First-principles data

| Compound | Symmetry | Functional | Mean distance from the Ga site to its first shell of neighbours [Å] |
|---|---|---|---|
| Ga4As2NSb | Pm, No. 6 | DFT (PBE) | 2.296 |